oxygen vacancy near the a-HfO$_{2}$/a-InGaZnO$_{4}$ interface, d = 0.9 Å from interface 2 into a-InGaZnO$_{4}$, first shell 2 Ga / 1 Hf / DFT (r2SCAN) (remark: one site in one model; shallow levels aren't counted; a nearby site is lower; a lower state of another sort isn't counted; a lower structure may be missing) / stable charge state across the a-InGaZnO$_{4}$ band gap: 2 e